trigonal Au1 Cu1 Pd2 Sn2 (P3m1) | HSE06 | ΔEf -0.38 eV/atom
HfWSe4 (P2/m), +2.25% biaxial strain in the (001) plane, other dimensions held | r²SCAN+rVV10 | mean distance to the closest neighbouring atom 2.594 Å | minimum first-shell distance around Hf 2.654 Å | longest center-to-vertex distance in the Hf coordination polyhedron 2.665 Å